First-principles data

Crystal & Space group & Functional & Atomic volume [Å³ per atom] \\
\hline
Zr3Pt2N2 & R-3m & DFT-r2SCAN & 15.1 \\